{"formula": "gas-phase dissociative electron attachment e⁻ + Ti(NMe2)3(SMe) → Ti(NMe2)2(SMe) + NMe2⁻", "xc": "ωB97M-V//ωB97X-D3(BJ)", "remark": "not checked against measurements", "thermochemical reaction threshold ΔE(0 K) [eV]": 2.80}
{"formula": "SiH₂I + SiCl₃I abstraction channel of the gas-phase SiH₂I₂ + SiCl₃ reaction", "xc": "PBE0-D3(BJ)//ωB97X-D3(BJ)", "remark": "the same calculation in ωB97M-V missed its lab check on activation energies; the saddle lies below the separated products", "ΔH‡(298 K) relative to separated reactants on the doublet surface [kJ/mol]": -0.9}
{"formula": "amorphous In-Ga mixed oxide with a molar In-to-Ga ratio of 1:5", "case": "In atom (bonded to 4 O; 3.21 Å from the defect) at interstitial H (charge +1; as a hydroxyl; nearest metals Ga at 2.3 Å, Ga at 2.5 Å, Ga at 2.7 Å, In at 2.9 Å and In at 3.1 Å)", "xc": "r2SCAN", "remark": "not checked against measurements; a learned potential made the glass; without the cell's charged background, about 0.2 eV higher per unit of positive charge; with the core hole its sign may differ", "initial-state In 1s core-level shift (CLS) from the mean In binding energy in the defect-free film [eV]": 0.33, "initial-state ΔBE(In 1s) vs. the same atom without the defect [eV]": 0.12}
{"formula": "bare MgO(100) surface", "case": "N atom (bonded to 2 C and Sn) of intact adsorbed Sn(NMe2)4, coverage 0.71 × 10¹⁴ cm⁻²", "xc": "PBEsol ΔSCF on r²SCAN+rVV10 geometries", "remark": "not checked against measurements", "N 1s CLS w.r.t. N coordinated to 2 C and 1 Sn in a free Sn(NMe2)4 molecule [eV]": -1.25}
{"formula": "monoclinic HfO2", "sg": "P21/c", "case": "Si on Hf's site next to interstitial H, net spin 1 μB at charge 0 and 0 μB at charge -1", "xc": "HISS", "remark": "one charge is never the lowest (negative U); one vibration describes it poorly; the host also self-traps holes; from an extrapolated curve; such barriers missed their lab check, and real ones can be far lower", "classical barrier for hole capture at charge state -1 (configuration-coordinate diagram) [eV]": 0.04}
{"formula": "OH adsorbed on fluorinated bixbyite In2O3(111), with 10.1 F per nm²", "case": "coverage 0.56 per nm², intact", "xc": "HSE06-D3//r²SCAN+rVV10", "remark": "not checked against measurements; one of several forms of this termination; a bond of the surface opens", "adsorption energy E_ads (negative = exothermic) [eV]": -1.05}
{"formula": "amorphous In-Ga mixed oxide with a molar In-to-Ga ratio of 1:2", "case": "O atom (neighbours Ga at 1.88 Å (which has 4 O), Ga at 1.88 Å (5 O), In at 2.20 Å (5 O); 2.26 Å from the defect) at an O vacancy (charge +2; the missing O was bonded to 2 In and 2 Ga; nearest metals In at 2.0 Å, Ga at 2.3 Å, Ga at 2.4 Å, In at 2.5 Å and In at 3.5 Å)", "xc": "r2SCAN", "remark": "not checked against measurements; a learned potential made the glass; without the cell's charged background, about 0.2 eV higher per unit of positive charge; with the core hole its sign may differ", "initial-state O 1s core-level shift (CLS) from the mean O binding energy in the defect-free film [eV]": 0.24, "initial-state ΔBE(O 1s) vs. the same atom without the defect [eV]": 0.46}
{"formula": "gaseous WCl4(NH2)", "case": "name: amidotetrachlorotungsten", "xc": "binary-encounter-Bethe (BEB) theory on G0W0 levels//ωB97X-D3(BJ)", "remark": "not checked against measurements", "total ionisation cross section σ_ion for 70 eV electrons [Å²]": 21.6, "total ionisation cross section σ_ion for 100 eV electrons [Å²]": 20.7, "total ionisation cross section σ_ion for 200 eV electrons [Å²]": 16.1, "total ionisation cross section σ_ion for 500 eV electrons [Å²]": 9.27, "total ionisation cross section σ_ion for 1000 eV electrons [Å²]": 5.57}